{"formula": "Br3Cs2CuFr2", "sg": "Cmmm, no. 65", "xc": "PBEsol", "theoretical density [g/cc]": 4.418, "mean nearest-neighbour distance [angstrom]": 3.615, "cell parameter a [angstrom]": 10.26, "b lattice parameter [angstrom]": 14.56, "length of lattice vector c [angstrom]": 5.108, "average distance from Fr to its 6 nearest neighbors [angstrom]": 3.627}
{"formula": "HfZrMoRh", "sg": "F-43m", "case": "neutral Zr vacancy, 32-atom cell, from the pure elements", "xc": "MACE-MPA-0 (machine-learned potential)", "defect formation enthalpy ΔH_f [eV]": 4.01}
{"formula": "BCCoLa", "sg": "Cc, no. 9", "xc": "PBEsol", "formation energy referenced to the Cc phases of LaCoC2 and LaCoB2 [meV per atom]": -14.13}
{"formula": "AsPt5Y", "sg": "P4/mmm, no. 123", "case": "neutral Pt vacancy (V_Pt) (10-fold site), 28-atom cell, from the pure elements", "xc": "r²SCAN+D3(BJ)+SOC", "remark": "doubtful: it includes the strain energy of another functional's geometry", "defect formation enthalpy ΔH_f [eV]": 1.38}
{"formula": "AuIn3Pd5", "sg": "P6_3/mcm, no. 193", "xc": "r2SCAN", "density of states N(E) averaged over approximately E_F ± 0.4 eV [states/eV per atom]": 0.337}
{"formula": "Fe2Sb3", "sg": "R-3c, no. 167", "case": "(10-11) facet, 7.8 Å film", "xc": "HISS", "remark": "doubtful: it includes the strain energy of another functional's geometry", "γ_surf [J/m2]": 0.19}
{"formula": "rutile chromium(IV) oxide", "sg": "P4_2/mnm, no. 136", "case": "(100) facet, 4.4 Å film", "xc": "PBEsol", "density of states N(E) averaged over approximately E_F ± 0.2 eV [states/eV per atom]": 0.346, "spin polarization ratio near the Fermi energy [%]": 100, "largest local spin magnetic moment μ_spin [μ_B]": 1.967}
{"formula": "MgGeN2", "sg": "P21/c", "xc": "HSE06", "shortest nearest-neighbor distance [angstrom]": 1.855}
{"formula": "F6Rb2Rh", "sg": "P-3m1, no. 164", "case": "(11-20) facet, 5.9 Å film", "xc": "PBEsol", "magnetization M [Bohr magnetons per atom]": 0.11}
{"formula": "Al4IrNi2Rh", "sg": "P4/mmm, no. 123", "case": "(110) facet, 8.3 Å film", "xc": "PBEsol", "remark": "doubtful", "density of states N(E) averaged over approximately E_F ± 0.2 eV [states/eV per atom]": 0.448}
{"formula": "Nb8Pd", "sg": "I4/mmm", "case": "neutral Pd-on-Nb antisite (8-fold site), 27-atom cell, Pd-rich", "xc": "r²SCAN-L", "remark": "doubtful: it includes the strain energy of another functional's geometry", "defect formation enthalpy ΔH_f [eV]": -0.20}
{"formula": "Sr2MgTeO6", "sg": "C2/m", "case": "Se substituting for O (5-fold site), 1 in 24", "xc": "MS1", "remark": "doubtful: it includes the strain energy of another functional's geometry", "ΔE_sub [eV]": 5.21}